Computed values

r2SCAN+rVV10 with HSE06 band edges run on 2D heterostructure BN/WTeS (remark: this method failed a lab check: barrier for holes) finished: VBO (WTeS − BN) = 0.649 eV
r2SCAN+rVV10 with HSE06 band edges run on 2D heterostructure HfNBr/MoSe2 (remark: this method failed a lab check: barrier for holes) finished: VBO (MoSe2 − HfNBr) = 1.38 eV
r2SCAN+rVV10 with HSE06 band edges run on 2D heterostructure Mg(OH)2/In2Se3-oct (remark: unreliable, as it has next to no gap; this method failed a lab check: barrier for holes) finished: VBO (In2Se3-oct − Mg(OH)2) = -0.132 eV
r2SCAN+rVV10 with HSE06 band edges run on 2D heterostructure PtSeTe/PtTe2 (remark: this method failed a lab check: barrier for holes) finished: VBO (PtTe2 − PtSeTe) = 0.291 eV
r2SCAN+rVV10 with HSE06 band edges run on 2D heterostructure MoSe2/MoS2 (remark: this method failed a lab check: barrier for holes) finished: VBO (MoS2 − MoSe2) = -0.615 eV
r2SCAN+rVV10 with HSE06 band edges run on MgI2 on MgAl2S4 (remark: this method failed a lab check: barrier for holes) finished: VBO (MgAl2S4 − MgI2) = 0.808 eV
r2SCAN+rVV10 with HSE06 band edges run on 2D heterostructure ZrS2/MoSeS (remark: this method failed a lab check: barrier for holes) finished: VBO (MoSeS − ZrS2) = 0.676 eV
r2SCAN+rVV10 with HSE06 band edges run on 2D heterostructure HfSe3/PtS2 (remark: this method failed a lab check: barrier for holes) finished: VBO (PtS2 − HfSe3) = -1.14 eV
r2SCAN+rVV10 with HSE06 band edges run on PtTeSe on WSi2N4 (remark: this method failed a lab check: barrier for holes) finished: VBO (WSi2N4 − PtTeSe) = -0.0889 eV
r2SCAN+rVV10 with HSE06 band edges run on LaOCl on WSSe (remark: this method failed a lab check: barrier for holes) finished: VBO (WSSe − LaOCl) = 2.89 eV
r2SCAN+rVV10 with HSE06 band edges run on 2D heterostructure PdS2/SnSe (remark: this method failed a lab check: barrier for holes) finished: VBO (SnSe − PdS2) = 1.35 eV
r2SCAN+rVV10 with HSE06 band edges run on 2D heterostructure SnSb2Te4/InSe (remark: this method failed a lab check: barrier for holes) finished: VBO (InSe − SnSb2Te4) = -1.43 eV